Simulation summary

With r²SCAN, we obtain for LaPd2Al3 (Cmcm, #63) an enthalpy of formation of -0.84 eV per atom.

Calculations on NaLiCoS2 (P3m1, #156) with HSE yield a largest atomic magnetic moment of 2.53 μ_B, a net magnetization of 0.00 T and an energy of the lowest non-ferromagnetic order relative to the ferromagnetic state of -34 meV per magnetic atom.

With r²SCAN, we obtain for Ti5Nb7Cu2 (P4mm, #99) a ρ of 7.22 g/cc, a signed distance to the hull of all other phases (positive above) of 65 meV atom⁻¹, an energy of cohesion of 5.43 eV per atom and a density of states at the Fermi level of 1.33 per eV per atom.

Calculations on LuPt2B (P6_222, #180) with r²SCAN yield a cell volume per atom of 15.8 A^3/atom.